DFT results

r2SCAN+rVV10 run on single Mg atom on Se-deficient freestanding monolayer GaSe, one Se atom removed from the top surface (remark: this method missed its lab check; may not be converged; a lower state that displaces an atom of the sheet isn't counted) finished: binding energy at the most stable site, relative to the free atom (positive = bound) = 0.95 eV, lowest-energy-site energy with respect to bulk magnesium = 0.86 eV, relative energy of the deepest site (zero: adatom on pristine sheet) = -0.82 eV
PBEsol on r2SCAN geometries run on RuAl (Pm-3m), Ca migration by the vacancy mechanism, on Ru's site, paired with a vacancy of Ru (remark: not checked against measurements; an upper bound; activation energies built on it missed their lab check) finished: migration barrier in all three dimensions = 2.33 eV, maximum saddle-point energy of the dopant-moving jumps, with the lowest dopant–vacancy pair as zero = 0.84 eV